First-principles data

* Ga vacancy near the interface of SiO2 on polar Al0.25Ga0.75N, depth 5.8 Å into Al0.25Ga0.75N from interface 1 (metal-face Al0.25Ga0.75N(0001)/SiO2 interface), bonded to 4 N: HISS (remark: one site in one model; a metastable level in HSE06; a broken-symmetry spin state; the same calculation in HSE06 missed its lab check) +1/0 CTL relative to the Al0.25Ga0.75N VBM 1.42 eV